Simulation summary

Within HISS, oxygen vacancy in 1:1:4 amorphous In-Ga-Zn oxide (In:Ga:Zn cation ratio) (averaged across samples) (remark: a learned potential made the glass; not checked against measurements) is found to have a depth of the thermodynamic transition level ε(+2/0) below the CBM, using the most stable site for each charge of 0.11 eV.
H_i defect in amorphous In-Sn oxide, cation ratio In:Sn = 5:1 (155-atom supercell, sample 5) was studied in DD-PBE0 (remark: a learned potential made the glass; not checked against measurements), where its charge transition level ε(+1/-1) below the CBM using the lowest-energy site of each charge state (-1 state restricted to the hydride) equals -1.35 eV and its depth of the thermodynamic transition level ε(+1/-1) below the CBM, using the most stable site for each charge equals -0.99 eV.
H_O (one H on an O site) in amorphous In-Al-Zn oxide with In:Al:Zn = 3:1:2 (site-averaged) was studied in HISS (remark: a learned potential made the glass; not checked against measurements; some of its traps are shallow in r2SCAN, and may ionise in a larger cell; at some sites another trap is over 1 eV lower), where its (-/+) transition level below the conduction band equals -0.33 eV and its energy separation EC − ET for the +1/-1 transition, each charge state having made any downhill hop equals -0.49 eV.
Within HSE06, interstitial arsenic (As(i)) in zeta-Nb2O5 (remark: a lower state may be missing; the host's gap is unsure; this method missed its lab check) is found to have a (2+/3+) triple donor level below the conduction band of 0.49 eV and a (-/2+) transition level below the conduction band of 0.48 eV.
amorphous indium zinc oxide (1:3 In:Zn) with one O replaced by F (site: O, original first shell: 3 Zn at 1.95/1.99/2.04 Å + 1 In at 2.08 Å) was studied in HISS (remark: a learned potential made the glass; not checked against measurements; one site in one model; one of its charges may have a lower form; may include the glass's own relaxation; the ion has left its site, so it's more like an interstitial near a neutral vacancy; includes a lasting rearrangement of the glass), where its (-/+) transition level below the conduction band equals -0.91 eV.
P on Zr's site in PbZrO3 (Pbam) was studied in HSE06 (remark: the host's gap is unsure; this method missed its lab check), where its (-/+) transition level below the conduction band equals 0.64 eV.
F occupying the oxygen site in amorphous 1:1:2 In-Ga-Zn oxide (fourfold oxygen site, bonds of 1.93, 2.01 and 2.11 Å to Zn and 2.08 Å to In before defect formation) was studied in HSE06 (remark: a learned potential made the glass; not checked against measurements; one site in one model; one of its charges may have a lower form; includes a lasting rearrangement of the glass), where its (-/+) transition level below the conduction band equals -0.33 eV.
free-standing SnO monolayer with an Sn adatom was studied in r²SCAN+rVV10 (remark: such values missed their lab check), where its (2-/-) double acceptor level below the conduction band equals 0.00 eV.
Within HISS, an O vacancy in amorphous In-Ga-Sn-Zn oxide (In:Ga:Sn:Zn = 2:1:1:2) (mean over sites) (remark: a learned potential made the glass; not checked against measurements; some of its traps are shallow in r2SCAN, and may ionise in a larger cell) is found to have a (0/2+) transition level below the conduction band of -0.03 eV, an energy separation EC − ET for the +2/0 transition, each charge state having made any downhill hop of -0.23 eV and a depth of the +2/0 charge-transition level below the conduction-band minimum, same site for both charge states of 0.12 eV.
O-vacancy defect in low-density a-InGaZnO4 (5.24 g cm⁻³) (168-atom supercell, sample 3) was studied in HSE06 (relaxed in HSE06) (remark: a learned potential made the glass; not checked against measurements; the RPA puts such levels lower in energy; corrected for the glass's own relaxation), where its depth of the thermodynamic transition level ε(+2/0) below the CBM, using the most stable site for each charge equals -0.02 eV.
Within r²SCAN, H_i defect in amorphous In-Ge oxide, cation ratio In:Ge = 5:1 (155-atom supercell, sample 5) (remark: a learned potential made the glass; not checked against measurements; the RPA puts such levels lower in energy) is found to have a charge transition level ε(+1/-1) below the CBM using the lowest-energy site of each charge state (-1 state restricted to the hydride) of -1.41 eV.
amorphous gallium zinc oxide (1:2 Ga:Zn) with one O replaced by Cl (on O site, pre-defect bond distances 1.85 Å to Ga and 2.01/2.01/2.10 Å to Zn) was studied in HISS (remark: a learned potential made the glass; not checked against measurements; one site in one model; one of its charges may have a lower form; may include the glass's own relaxation; the ion has left its site, so it's more like an interstitial near a neutral vacancy; includes a lasting rearrangement of the glass), where its (-/+) transition level below the conduction band equals 0.27 eV.
Within r²SCAN, H interstitial in amorphous In-W-Zn-O (In:W:Zn = 3:1:2) (site-averaged) (remark: a learned potential made the glass; not checked against measurements; the RPA puts such levels lower in energy; single trapped electrons weren't searched, and may be lower in hybrids) is found to have a (-/+) transition level below the conduction band of -0.25 eV, an energy separation EC − ET for the +1/-1 transition, each charge state having made any downhill hop of -0.25 eV and an Ec − E(+1/-1) (q = -1: hydride only) of -0.51 eV.
H_i defect in amorphous In-Si oxide, cation ratio In:Si = 14:1 (152-atom supercell, sample 4) was studied in r²SCAN (remark: a learned potential made the glass; not checked against measurements; the RPA puts such levels lower in energy), where its charge transition level ε(+1/-1) below the CBM using the lowest-energy site of each charge state (-1 state restricted to the hydride) equals -1.56 eV.
Within HSE06, O interstitial in amorphous In-Ga-Zn-O (In:Ga:Zn = 3:1:2) (site whose q = 0 relaxed structure is a peroxide, cation distances 1.93 Å (Zn) and 2.44 Å (In) for one O, 2.27, 2.31 and 2.32 Å (all In) for the other) (remark: a learned potential made the glass; not checked against measurements, and a related check on crystals missed; a single hole may be bound too weakly; one site in one model; includes a lasting rearrangement of the glass; a lower form of another sort isn't counted) is found to have a (-/0) acceptor level below the conduction band of 0.59 eV, a (2-/-) double acceptor level below the conduction band of 1.56 eV, a (-/0) acceptor level above the valence band of 1.70 eV and a (2-/-) double acceptor level above the valence band of 0.74 eV.
N on O's site in amorphous In-Zn oxide (In:Zn = 1:2) (at an O site originally bonded to Zn at 1.94 Å, In at 2.17 Å, In at 2.17 Å, Zn at 2.32 Å) was studied in r²SCAN (remark: a learned potential made the glass; not checked against measurements, and a related check on crystals missed; the RPA puts such levels lower in energy; one site in one model; includes a lasting rearrangement of the glass), where its (-/+) transition level below the conduction band equals 0.48 eV.